Calculated properties

AlI adsorbed on the Cl-precovered (7.5 nm⁻²), Al/Ni-terminated NiAl(110) surface, 0.94 nm² cell / rev-vdW-DF2 (remark: this method missed its lab check on clean surfaces) / chemisorption or physisorption energy (negative if bound) -3.00 eV / adsorption energy penalty vs. the clean surface (positive = weaker binding) -0.58 eV
NH3(ads) on a-HfO2, OH site density 6.7 /nm², coverage 0.84 per nm², intact / r2SCAN+rVV10 (remark: not checked against measurements; one small patch, and a learned potential made the glass) / E_slab+ads − E_slab − E_ads,free -1.06 eV
CHF3 on the bare In2O3(111) surface, bixbyite structure, coverage 0.56 per nm², intact / ωB97M-V//r2SCAN+rVV10 (remark: not checked against measurements) / E_slab+ads − E_slab − E_ads,free -0.63 eV
phenol adsorbed on bare cubic TaN(100), distorted, coverage 0.65 per nm², intact / rev-vdW-DF2 (remark: the same calculation in r2SCAN+rVV10 missed its lab check; the thin slab distorts; the surface is metastable, as it has a lower form) / E_slab+ads − E_slab − E_ads,free -1.93 eV
thiophene adsorbed on amorphous SiO2 with 4.1 F per nm², coverage 0.69 per nm², intact / rev-vdW-DF2//r2SCAN+rVV10 (remark: not checked against measurements; one small patch, and a learned potential made the glass; the surface is metastable, as it has a lower form) / E_slab+ads − E_slab − E_ads,free -0.44 eV
Ru(tmm)(CO)3 adsorbed on Ru(0001) precovered with 10.1 H per nm², 1.59 nm² cell, tmm: trimethylenemethane / rev-vdW-DF2 (remark: this method missed its lab check on clean surfaces; an adsorbed state may be short-lived; the search may have missed a lower arrangement of the layer) / chemisorption or physisorption energy (negative if bound) -2.71 eV / adsorption energy penalty vs. the clean surface (positive = weaker binding) 0.69 eV
SiH4 on AlN(10-10) with OH on all top Al sites and H on all top N sites, one per site, coverage 1.08 per nm², intact / RPBE-D3//r2SCAN+rVV10 (remark: not checked against measurements; the surface is metastable, as it has a lower form) / E_slab+ads − E_slab − E_ads,free -0.28 eV
MoOCl2 adsorbed on Si-terminated tetragonal MoSi2(112) precovered with 12.1 O per nm², 1.24 nm² cell / rev-vdW-DF2 (remark: this method missed its lab check on clean surfaces; the surface itself rearranges; the layer rearranges into a higher form than its reference, and a lower one may exist; an adsorbed state may be short-lived; the layer has a lower arrangement that the search missed; may include a further rebuilding of the surface) / chemisorption or physisorption energy (negative if bound) -1.28 eV / adsorption energy penalty vs. the clean surface (positive = weaker binding) 2.80 eV
Ta(NMe2)5 adsorbed on β-Si3N4(0001) with 6.0 OH and 6.0 NH per nm², coverage 0.67 per nm², intact / HSE06-D3//r2SCAN+rVV10 (remark: not checked against measurements; the surface is metastable, as it has a lower form; at best metastable, as a reacted form is lower in r2SCAN+rVV10) / E_slab+ads − E_slab − E_ads,free -0.96 eV
(2,4-dimethylpentadienyl)(ethylcyclopentadienyl)ruthenium adsorbed on bare Cu2O(111), coverage 0.81 per nm², intact / ωB97M-V//r2SCAN+rVV10 (remark: not checked against measurements; the surface is metastable, as it has a lower form) / E_slab+ads − E_slab − E_ads,free -1.65 eV
SiF4 surface species on a CoSi2(111) slab with silicon termination / optB88-vdW//rev-vdW-DF2 (remark: the same calculation in rev-vdW-DF2 missed its lab check) / chemisorption or physisorption energy (negative if bound) -0.28 eV / formation energy referenced to gas-phase HF, SiH4 and H2 -5.64 eV
O2 adsorbed on chlorinated rutile TiO2(110), with 2.6 terminal Cl and 2.6 bridging Cl per nm², coverage 0.87 per nm², intact / RPBE-D3//r2SCAN+rVV10 (remark: not checked against measurements; depends on the slab's thickness) / E_slab+ads − E_slab − E_ads,free -0.08 eV
CH3F(ads) on freestanding ML-MoS2, coverage 0.72 per nm², intact / ωB97M-V//r2SCAN+rVV10 (remark: not checked against measurements) / E_slab+ads − E_slab − E_ads,free -0.21 eV
SiH2I2 on Si(111) terminated by one H atom per surface Si atom, coverage 0.87 per nm², intact / HSE06-D3//r2SCAN+rVV10 (remark: not checked against measurements) / E_slab+ads − E_slab − E_ads,free -0.54 eV
MeSH adsorbed on bare Co(0001), coverage 1.19 per nm², intact / vdW-DF2 (remark: the same calculation in r2SCAN+rVV10 missed its lab check; at best metastable, as a reacted form is lower in r2SCAN+rVV10) / E_slab+ads − E_slab − E_ads,free -0.47 eV
WCl6 on unpassivated TiN(100), coverage 0.86 per nm², intact / vdW-DF2 (remark: the same calculation in r2SCAN+rVV10 missed its lab check; at best metastable, as a reacted form is lower in r2SCAN+rVV10) / E_slab+ads − E_slab − E_ads,free -3.66 eV